Calculated properties

Compound  Space group  System  Theory  Remark  Result
Ta2NbMoP4  P3m1, no. 156  +1.5% biaxial strain in the (0001) plane  LDA (VWN)  -  average DOS within approximately ±0.2 eV of the Fermi level 0.303 states/eV per atom
ZrWHfC3  P3m1, no. 156  on the lattice of ZrWTaC3  DFT (r2SCAN)  -  average DOS within approximately ±0.2 eV of the Fermi level 0.224 states/eV per atom
δ′-niobium nitride  -  -  DFT (PBEsol)  -  average DOS within approximately ±0.2 eV of the Fermi level 0.310 states/eV per atom; average Fermi velocity 4.187 10⁵ m/s
KIn2CAs  P4mm  on the lattice of KIn2CP  WC  doubtful  average DOS within approximately ±0.2 eV of the Fermi level 0.169 states/eV per atom
HfZrNbN3  P3m1, no. 156  -  LAK  -  average DOS within approximately ±0.2 eV of the Fermi level 0.346 states/eV per atom
VMoS4  -  2D sheet  DFT (PBEsol)  -  average DOS within approximately ±0.2 eV of the Fermi level 0.533 states/eV per atom
TaMoP2Cl2  P-6m2, no. 187  -  LDA (VWN)  -  average DOS within approximately ±0.2 eV of the Fermi level 0.658 states/eV per atom
Fe5Co3Ni2  Cmmm, no. 65  +2% biaxial strain in the (001) plane, other dimensions held  DFT (PBEsol)  -  average DOS within approximately ±0.2 eV of the Fermi level 1.058 states/eV per atom; spin polarisation in the vicinity of the Fermi level -62.87 %; largest local spin magnetic moment μ_spin 2.604 μB; average in-plane stress (tensile positive) 7.191 GPa
Cd3In  Immm  -1.6% uniaxial strain along [100]  DFT (r2SCAN)  -  average DOS within approximately ±0.2 eV of the Fermi level 0.297 states/eV per atom; average Fermi velocity 12.98 10⁵ m/s
InGaBSb3  Imm2, no. 44  -  DFT (r2SCAN)  doubtful  average DOS within approximately ±0.2 eV of the Fermi level 0.048 states/eV per atom
Mo3Al  Immm, no. 71  +4.5% shear strain between [010] and [001]  DFT (r2SCAN)  -  average DOS within approximately ±0.2 eV of the Fermi level 0.716 states/eV per atom; average Fermi velocity 3.905 10⁵ m/s; elastic strain energy 7.425 meV per atom; shear stress 3.388 GPa
ordered TiSi0.5Ge0.5  Pmmm, no. 47  +1.12% shear strain between [001] and [010]  DFT (r2SCAN)  -  average DOS within approximately ±0.2 eV of the Fermi level 0.531 states/eV per atom; elastic strain energy -0.127 meV per atom; shear stress -0.211 GPa